Simulation summary

- Pb4(BO3)2(SO4) (space group P21/c): rVV10 theoretical lowest direct bandgap 2.94 eV; vs experimental value: band gap 4.03 eV (monoclinic)
- bismuth telluroiodide (space group P3m1), geometry from r2SCAN plus rVV10 nonlocal correlation: G₀W₀@PBE theoretical lowest direct bandgap 1.75 eV; vs experimental value: BiTeI (P-3m1): band gap 0.38 eV
- CsCeCdSe3 (space group Cmcm): B3LYP theoretical lowest direct bandgap 3.29 eV; vs experimental value: band gap 2.4 eV (orthorhombic)
- Na3MoO4Cl (space group P4/nmm): B3LYP theoretical lowest direct bandgap 6.24 eV
- AgAsSe2 (space group R-3m), at the r2SCAN geometry: PBE0 theoretical lowest direct bandgap 1.74 eV; vs experimental value: AgAsSe2 (rocksalt (B1), Fm-3m): band gap 0.9 eV
- ferroelectric LiTaO3 (space group R3c): r2SCAN+rVV10 theoretical lowest direct bandgap 4.41 eV; vs experimental value: smallest direct gap 4.9 eV (298 K)
- tetragonal BaTiO3 (space group P4mm), on the r2SCAN structure: an optimally tuned hybrid with spin-orbit coupling theoretical lowest direct bandgap 3.93 eV; vs experimental value: smallest direct gap 3.13 eV (tetragonal, single crystal, 298 K, from k^2 extrapolation, optical absorption edge)
- cotunnite-type SrH2 (space group Pnma): HSEsol theoretical lowest direct bandgap 4.77 eV